At the r2SCAN level, cubic nickel (Ni) in Fm-3m (tensile axis ∥ [111], all other σ_ij = 0) shows a σ_true (tension, ε = 1%) of 3.55 GPa, a σ_true (tension, ε = 2.5%) of 8.46 GPa, a σ_true (tension, ε = 5%) of 15.6 GPa, a σ_true (tension, ε = 7.5%) of 21.6 GPa, a σ_true (tension, ε = 10%) of 26.3 GPa and a σ_true (tension, ε = 12.5%) of 30.0 GPa.